Computed values

We ran PBEsol ΔSCF on r2SCAN+rVV10 geometries on a surface O atom (bonded to Si, and to Hf of the adsorbate; 0.2 Å above the adsorbate-free surface's top heavy atom) beside the adsorbed product of the step O-Hf(MeCp)2(OMe)* + H2S → O-Hf(MeCp)2(SH)* + MeOH (earlier: Hf(MeCp)2Me(OMe) binds at O-H and loses Me as CH4) on OH-terminated α-cristobalite SiO2(101) bearing 4.9 single Si–OH groups per square nanometer (coverage 0.61 × 10¹⁴ cm⁻²) (remark: its lab check passed, but had no case like this; the product may have lower forms) and found that its O 1s core-electron binding energy (CEBE) from the adsorbate-free substrate's vacuum level on a scale anchored to one measured line is 536.48 eV and its ΔBE(O 1s) vs. the substrate peak is -1.46 eV.

When one In atom on free-standing pristine monolayer 1H-MoSe2 is calculated with r2SCAN+rVV10 (remark: this method missed its lab check), the binding strength at the deepest site, measured from the isolated atom (positive if bound) is 1.21 eV, the ΔETS for atom permeation, referenced to the gas-phase atom is 3.64 eV, the lowest-energy-site energy with respect to bulk indium is 1.44 eV and the saddle-point energy for In permeation through the sheet, relative to bulk In is 6.28 eV.